- ordered Hg$_{0.5}$Cd$_{0.5}$Te (space group No. 160), carriers: holes, per-atom: 0.05: DFT-r2SCAN r2SCAN-calculated critical temperature for superconductivity at a hole doping level of 0.05 per atom 0.0 K, superconducting T$_{c}$ from an anisotropic r2SCAN calculation at a hole concentration of 0.05 per atom 0.0 K, r2SCAN λ$_{ep}$ at a hole doping of 0.05 h⁺/atom 0.161, r2SCAN logarithmically averaged phonon energy ħω_log at a doping of 0.05 holes per atom 5.5 meV